Computed values

| crystal | symmetry | functional | mean distance from the Pb site to its 4 nearest neighbours [Å] |
|---|---|---|---|
| Ge1 O6 Pb2 | No. 5 | DFT (PBE) | 2.174 |
| Pb2Hg2SeTe3 | Cm | DFT (PBE) | 3.165 |
| Pb4S3Te | Cm | DFT (PBEsol) | 2.928 |
| Pb2Zn2Se3Te | Pm | DFT (PBEsol) | 3.003 |
| PbSi7 (lead silicide) | No. 6 | r2SCAN meta-GGA | 2.592 |
| Cd5Pb3Te8 (cadmium lead telluride) | No. 8 | DFT (PBE) | 3.171 |
| PbHgZn2Te4 (lead mercury zinc telluride) | No. 8 | DFT (PBE) | 3.216 |
| N4 Pb2 Si1 | No. 9 | DFT (PBE) | 2.227 |
| Ge1 O6 Pb1 Si1 | No. 3 | DFT (PBE) | 2.070 |